First-principles data

Task: estimate the DD-r²SCANH with spin-orbit coupling result for TiSn3O8 (Immm).
Answer: DD-r²SCANH Eg(min. direct) − Eg(fundamental) 0.04 eV

Task: estimate the DD-r²SCANH with spin-orbit coupling result for InGeSe3 (P-31m).
Answer: DD-r²SCANH Eg(min. direct) − Eg(fundamental) 0.21 eV

Task: estimate the DD-r²SCANH with spin-orbit coupling result for tetragonal Zn₄CdO₅ (I4̄m2, #119).
Answer: DD-r²SCANH Eg(min. direct) − Eg(fundamental) 0.00 eV

Task: estimate the DD-r²SCANH with spin-orbit coupling result for orthorhombic TiGeO₄ (Cmmm, #65).
Answer: DD-r²SCANH Eg(min. direct) − Eg(fundamental) 0.00 eV